At the hybrid DFT (HSE06) level, TlF (space group P63/mmc, no. 194) (remark: doubtful: it includes the strain energy of another functional's geometry) shows a structural energy difference relative to the Pbcm form of 59.48 meV per atom.